First-principles data

α-cristobalite SiO2(101) with 4.9 single silanols per nm², reaction O-Mg(C5H5)* + H2O → O-Mg(OH)* + CpH (co-reactant's ligand exchange; following O-H* + MgCp2 → O-Mg(C5H5)* + CpH; the grafted Mg is bonded to one O and one OH of the surface), 1.63 nm² cell
functional: r²SCAN+rVV10
zero-point vibrational contribution to the activation energy out of the adsorbed precursor state: -0.15 eV
ZPE correction to the transition state energy, referenced to the separated reactants: -0.03 eV
ZPE correction to the adsorption energy of the unreacted adsorbed state: 0.12 eV
ZPE(separated products) − ZPE(separated reactants): 0.03 eV

fcc Ir Σ5 (210)[001] symmetric tilt grain boundary with Co segregant, occupying Ir lattice sites, 3.03 solutes per nm²
functional: PBEsol + Landauer transport
remark: the same calculation in r2SCAN missed its lab check on pure metals' clean boundaries; what a magnetic solute adds depends strongly on the functional; may not be converged
spin-up resistance-area product: 1.18 fΩ m²
spin-down resistance-area product: 1.03 fΩ m²